Computed values

| Formula | Symmetry | Method | Rice–Thomson ratio μb/γ (b = atomic spacing, γ = RPA surface energy) |
|---|---|---|---|
| D022 VNi₃ | - | derived from our DFT code (r2SCAN), and from the RPA on the lowest face (on RPBE's orbitals, with r2SCAN's relaxation) | 9.4 |
| Al1 Ru1 Sc1 | P6̄m2 | derived from our DFT code (r2SCAN), and from the RPA on the lowest face (on RPBE's orbitals, with r2SCAN's relaxation) | 4.96 |
| Pr3 Sn1 | Pm3̄m | derived from VASP (r2SCAN), and from the RPA on the lowest face (on RPBE's orbitals, with r2SCAN's relaxation) | 6.15 |
| Au2 Y1 | I4/mmm | derived from our DFT code (r2SCAN), and from the RPA on the lowest face (on RPBE's orbitals, with r2SCAN's relaxation) | 8.6 |
| Al1 Hf1 Zn2 | P4/mmm | derived from our DFT code (r2SCAN), and from the RPA on the lowest face (on RPBE's orbitals, with r2SCAN's relaxation) | 10.7 |
| In1 Zr1 | P4/mmm | derived from our DFT code (r2SCAN), and from the RPA on the lowest face (on RPBE's orbitals, with r2SCAN's relaxation) | 10.3 |
| Mg1 Ni2 Sr1 | Pmma | derived from our DFT code (r2SCAN), and from the RPA on the lowest face (on RPBE's orbitals, with r2SCAN's relaxation) | 13.1 |
| TaNi5 | Cmmm | derived from our DFT code (r2SCAN), and from the RPA on the lowest face (on RPBE's orbitals, with r2SCAN's relaxation) | 9.0 |